First-principles data

Compound & Symmetry & System & Functional & Remark & Result \\
\hline
Al & Fm-3m & Ni on a lattice site (Ni_Al) & PBEsol + defect scattering theory & - & residual resistivity in the dilute limit 1.87 μΩ cm per at.% \\
TaSi2 & P6222 & interstitial Cl & LAK + defect scattering theory & not checked against measurements; a host atom left its site as it relaxed; another form has nearly the same energy & residual resistivity in the dilute limit (averaged over directions) 57.4 μΩ cm per at.% \\